## amorphous Si3N4 surface with 4.3 NH2 and 4.3 NH groups per nm², as against an amorphous SiO2 surface with 4.1 OH groups per nm², initial uptake of (1-ethyl-1,4-cyclohexadiene)(ethylbenzene)ruthenium with no inhibitor, precursor pressure of 10 Pa
transition-state theory on r²SCAN+rVV10 (no better than guessing on published processes) results
remark: this method missed its lab check on sticking probabilities; first steps on ideal surfaces, not a film's selectivity; one patch of a glass that a learned potential made; the limits are for a further step that takes 1 s or no time; the reference surface relaxed to a lower form; the slab has a lower form; this approach missed its lab check on selectivity; uptake on Si3N4 is rough; uptake on SiO2 is rough
lower limit of log10 of the uptake rate on Si3N4 over that on SiO2 (150 °C): -18.1
lower limit of log10 of the uptake rate on Si3N4 over that on SiO2 (250 °C): -14.5
lower limit of log10 of the uptake rate on Si3N4 over that on SiO2 (350 °C): -11.8
upper limit of log10 of the uptake rate on Si3N4 over that on SiO2 (150 °C): -11.5
upper limit of log10 of the uptake rate on Si3N4 over that on SiO2 (250 °C): -7.3
upper limit of log10 of the uptake rate on Si3N4 over that on SiO2 (350 °C): -4.2